| Compound | Case | Theory | Remark | Isotropic static electronic polarizability [Å^3] |
|---|---|---|---|---|
| gaseous InF3(C2H4) | name: (ethylene)trifluoroindium | ωB97M-V without VV10//ωB97X-D3(BJ) | not checked against measurements | 8.39 |
| gaseous Ru(allyl)Cl(CO) | name: (allyl)(carbonyl)chlororuthenium | ωB97M-V without VV10//ωB97X-D3(BJ) | not checked against measurements | 14.9 |
| gaseous MoOF3 | name: trifluorooxomolybdenum | ωB97M-V without VV10//ωB97X-D3(BJ) | not checked against measurements | 5.90 |
| gaseous Zr(NEtMe)4 | name: tetrakis(ethylmethylamido)zirconium (TEMAZ) | ωB97M-V without VV10//ωB97X-D3(BJ) | not checked against measurements | 34.6 |
| gaseous ZnEt(iPr) | name: ethyl(isopropyl)zinc | ωB97M-V without VV10//ωB97X-D3(BJ) | not checked against measurements | 13.6 |
| gaseous HfCp(NMe2) | name: (cyclopentadienyl)(dimethylamido)hafnium | ωB97M-V without VV10//ωB97X-D3(BJ) | not checked against measurements; spin-contaminated | 22.1 |
| gaseous HfCp2(OH) | name: bis(cyclopentadienyl)(hydroxo)hafnium | ωB97M-V without VV10//ωB97X-D3(BJ) | not checked against measurements | 21.5 |
| gaseous Zn(dmae) | name: (2-dimethylaminoethoxo)zinc | ωB97M-V without VV10//ωB97X-D3(BJ) | not checked against measurements | 14.6 |